Simulation summary

formula & symmetry & case & functional & remark & result \\
\hline
4H-SiC & #186 & gallium incorporated on the silicon sublattice paired with nitrogen incorporated on the carbon sublattice (Ga_Si–N_C), 4H polytype, charge 0, on the Si site with 4 C at 1.89 to 1.90 Å and the C site with 4 Si at 1.88 to 1.90 Å, atom: C with 3 Si at 1.85 to 1.86 Å and 1 Ga at 1.97 Å, 2.0 Å from the defect & DFT (r2SCAN) & - & ground-state q_Bader(C) -2.54 e; Δq_Bader(C) relative to the pristine bulk 0.23 e \\
α-cristobalite SiO2(101) with 2.4 OSiMe3 and 2.4 OH per nm² & - & C atom (in a molecule with no bond to the surface; bonded to 2 H, N and C) of intact adsorbed BuNH2, coverage 0.61 per nm² & r2SCAN on r2SCAN+rVV10 geometries & one of several forms of this termination & ground-state partial charge on C from Bader analysis 0.36 e; atoms-in-molecules (AIM) charge on C with the core vacancy present and its charge counted -0.78 e; Bader electron gain ΔN of the adsorbate in response to core ionization (overestimates the transferred charge) 0.11 \\
hydroxylated monoclinic HfO2(-111) surface (2.3 terminal OH/nm², 2.3 bridging OH/nm²) & - & C atom (in CH3Cl2Si; bonded to 3 H and Si) of reacted SiMeCl3 (split into CH3Cl2Si (on Hf and O) and Cl (on Hf)), adsorbed at a surface density of 0.76 × 10¹⁴ per cm² & r2SCAN on r2SCAN+rVV10 geometries & other products may be lower & ground-state partial charge on C from Bader analysis -0.72 e; atoms-in-molecules (AIM) charge on C with the core vacancy present and its charge counted -1.44 e; Bader electron gain ΔN of the adsorbate in response to core ionization (overestimates the transferred charge) 0.15 \\